Simulation summary

compound, symmetry, system, theory, remark, result
CH3C adlayer on the Sc/Si-terminated ScSi(010) surface (c < a < b), -, 1.16 nm² cell, RPBE//rev-vdW-DF2, not checked against measurements, "average formation energy per adsorbed species at 0.9 per square nanometre, relative to CH4 and H2 in the gas phase 2.70 eV; average formation energy per adsorbed species at 1.7 per square nanometre, relative to CH4 and H2 in the gas phase 2.63 eV; average formation energy per adsorbed species at 2.6 per square nanometre, relative to CH4 and H2 in the gas phase 2.69 eV; average formation energy per adsorbed species at 3.4 per square nanometre, relative to CH4 and H2 in the gas phase 2.68 eV; average formation energy per adsorbed species at 4.3 per square nanometre, relative to CH4 and H2 in the gas phase 2.69 eV; average formation energy per adsorbed species at 5.2 per square nanometre, relative to CH4 and H2 in the gas phase 2.72 eV"
the aqueous cleavage of the Si-N bond of SiH2(NH2)-NHSiH3 (a cluster model of hydrogen-rich nitride or polysilazane) by OH⁻, -, "3 further explicit waters, etchant at 1 mol/L, an alternative to the lowest path found, associative path", r²SCAN-D4/SMD//B3LYP-D4, this method missed its lab check; ωB97M-V's Si-N barriers are far below those from measured etch rates, "effective activation Gibbs energy at 25 °C (maximum rise above the lowest preceding minimum, reactants included) 44.0 kJ/mol"
bare copper(111), -, "inhibitor layer of aniline (bound by aniline → C6H6N* + ½ H2), 1.48 nm² cell", rev-vdW-DF2//r²SCAN+rVV10, r2SCAN+rVV10 missed its lab check on layers' densities and losses; the full layer is unfavourable at 200 °C and 100 Pa, incremental reaction energy per molecule from 4.7 to 5.4 molecules per nm² 0.33 eV; incremental reaction energy per molecule from 5.4 to 6.1 molecules per nm² 4.94 eV
reaction Rh(cod)(Cp)* + H* → Rh(cod)* + CpH* on Rh(211), -, "cod: 1,5-cyclooctadiene", rev-vdW-DF2, "this method missed its lab check; the saddle is only one stage's, and another may be higher; a lower path, on which other bonds change too, may exist; DFT didn't follow the whole path", activation barrier from reactants adsorbed at infinite separation 0.94 eV
the reaction HCN* → CN* + H* on N-terminated ε-TaN(10-11), -, -, optB88-vdW//rev-vdW-DF2, not checked against measurements, reaction energy with each species adsorbed separately -0.06 eV
alpha-SnO, "P4/nmm, No. 129", chlorine incorporated on the oxygen sublattice, DD-RSH-CAM, -, "shortest Cl–Sn bond length, q = +1 2.55 Å; off-center distance of the Cl dopant, charge state +1 0.48 Å"
bare Ru(0001), -, "C atom (bonded to H and 2 C, and to Ru of the surface) of intact adsorbed (benzene)(1,3-cyclohexadiene)ruthenium, coverage 0.99 per nm²", RPBE ΔSCF on r²SCAN+rVV10 geometries, "its lab check passed, but had no case like this; partly dissociated, with a bond stretched by over 18%; at best metastable, as a reacted form is lower", binding energy E_b of the carbon 1s level with respect to the Fermi energy after calibration to one experimental line 283.71 eV
monoclinic HfO2, "P2_1/c, No. 14", "defect pair of zirconium incorporated on the hafnium sublattice and hydrogen at an interstitial site, net spin 1 μB at charge 0 and 0 μB at charge -1, in a metastable form at charge 0", DD-r²SCAN, one charge is never the lowest (negative U), acceptor ionization energy (0/-) 3.12 eV; (0/-) acceptor level below the conduction band 3.46 eV
β-ZrF4(100) with one added ZrF4 unit, -, "reaction Zr* + F* + Ga(NMe2)3(g) → Zr(NMe2)* + GaF(NMe2)2(g) at the added Zr atom (originally bonded to 6 F), 1.54 nm² cell", RPBE//r²SCAN+rVV10, not checked against measurements, ligand-uptake reaction energy 0.16 eV
h-BN-like bulk AlN (layers kept flat) with 12.5% of the cations replaced by Zn and 4.17% of the N atoms removed for charge compensation, -, "stress-free, one quasi-random Al42Zn6N46 cell", LDA, the same calculation in HSE06 missed its lab check, calculated energy gap (counting any defect levels) 0.46 eV
the gas-phase dissociative ionization e⁻ + GeF3(NH2) → GeF2(NH2) + F⁺ + 2 e⁻, -, -, r²SCAN-D4//ωB97X-D3(BJ), not checked against measurements, 0 K thermochemical threshold energy 22.74 eV
an extra O atom in amorphous Ta50Si20N30, -, "in one cell, at the most stable site, with nearby atoms Ta 2.04, Ta 2.13, Ta 2.22, Ta 2.43 Å away", r2SCAN, a learned potential made the glass, "O vib. freq. (lowest of 3, fixed host) 261 cm^-1; rigid-host ν_vib(O) for the middle of the three modes 427 cm^-1; vibrational frequency ν_max of O (highest of 3 modes, fixed host) 479 cm^-1"